DFT results

PBEsol+DMFT predicts that L12 TiPt3 has a highest long-lived on-site d-electron moment in the paramagnetic (PM) phase of 0.116 Bohr magnetons and a largest instantaneous d-electron local moment of 1.554 Bohr magnetons.
PBEsol+DMFT predicts that tetragonal Ba2MoS4 (I4/mmm) has a highest long-lived on-site d-electron moment in the paramagnetic (PM) phase of 0.673 Bohr magnetons, a largest instantaneous d-electron local moment of 1.919 Bohr magnetons and a quasiparticle mass enhancement of 1.517.
PBEsol+DMFT gives NiI3 (P321) a highest long-lived on-site d-electron moment in the paramagnetic (PM) phase of 0.299 Bohr magnetons, a largest instantaneous d-electron local moment of 1.024 Bohr magnetons and a quasiparticle mass enhancement of 1.264.
PBEsol+DMFT predicts that CoPdNi2 (I-4m2) has a highest long-lived on-site d-electron moment in the paramagnetic (PM) phase of 1.630 Bohr magnetons and a largest instantaneous d-electron local moment of 1.883 Bohr magnetons.
PBEsol+DMFT gives the monoclinic Pd8Si2S (110) surface (C2/m) (t_film = 3.8 Å) a highest long-lived on-site d-electron moment in the paramagnetic (PM) phase of 0.022 Bohr magnetons, a largest instantaneous d-electron local moment of 0.703 Bohr magnetons and a quasiparticle mass enhancement of 1.033.
PBEsol+DMFT gives the monoclinic Ag2MnCr2S6 (010) surface (C2/m) (t_film = 10.2 Å) a highest long-lived on-site d-electron moment in the paramagnetic (PM) phase of 3.274 Bohr magnetons and a largest instantaneous d-electron local moment of 3.486 Bohr magnetons.
PBEsol+DMFT predicts that a neutral oxygen vacancy defect (Vac_O) (site 1 of 3) in triclinic ZnCrPO5 (P-1) (32-site supercell) has a highest long-lived on-site d-electron moment in the paramagnetic (PM) phase of 3.115 Bohr magnetons and a largest instantaneous d-electron local moment of 3.259 Bohr magnetons.
PBEsol+DMFT predicts that Ti substituting for In (site 2 of 5) in In5AlP2As4 (P3m1) (20% Ti) has a highest long-lived on-site d-electron moment in the paramagnetic (PM) phase of 0.561 Bohr magnetons and a largest instantaneous d-electron local moment of 1.586 Bohr magnetons.
PBEsol+DMFT predicts that tetragonal Ta8VCr3Fe4 (P4/mmm) has a highest long-lived on-site d-electron moment in the paramagnetic (PM) phase of 0.421 Bohr magnetons, a largest instantaneous d-electron local moment of 1.870 Bohr magnetons and a quasiparticle mass enhancement of 1.382.
PBEsol+DMFT gives the tetragonal TiAl3N4 (100) surface (I4/mmm) (t_film = 4.1 Å) a highest long-lived on-site d-electron moment in the paramagnetic (PM) phase of 0.933 Bohr magnetons and a largest instantaneous d-electron local moment of 1.417 Bohr magnetons.
PBEsol+DMFT gives ZrTi2N2O3 (C2/m) a highest long-lived on-site d-electron moment in the paramagnetic (PM) phase of 0.000 Bohr magnetons and a largest instantaneous d-electron local moment of 1.236 Bohr magnetons.
PBEsol+DMFT predicts that Ba2HfNbO6 (Fm-3m) has a highest long-lived on-site d-electron moment in the paramagnetic (PM) phase of 0.362 Bohr magnetons, a largest instantaneous d-electron local moment of 1.475 Bohr magnetons and a quasiparticle mass enhancement of 1.385.
PBEsol+DMFT predicts that RuO2 (Pa-3) has a highest long-lived on-site d-electron moment in the paramagnetic (PM) phase of 0.533 Bohr magnetons and a largest instantaneous d-electron local moment of 1.678 Bohr magnetons.
PBEsol+DMFT gives the L21 MnCo2Al (110) surface (t_film = 4.0 Å) a highest long-lived on-site d-electron moment in the paramagnetic (PM) phase of 3.148 Bohr magnetons and a largest instantaneous d-electron local moment of 3.399 Bohr magnetons.
PBEsol+DMFT predicts that Ir substituting for Co (8-fold site) in Co4Ga3Ge (P4/mmm) (1 in 16) has a highest long-lived on-site d-electron moment in the paramagnetic (PM) phase of 0.326 Bohr magnetons and a largest instantaneous d-electron local moment of 1.382 Bohr magnetons.
PBEsol+DMFT predicts that a ruthenium atom occupying a vanadium lattice site (Ru_V) in tetragonal MgV2O4 (I41/amd) (1/8 substitution) has a highest long-lived on-site d-electron moment in the paramagnetic (PM) phase of 1.874 Bohr magnetons and a largest instantaneous d-electron local moment of 2.123 Bohr magnetons.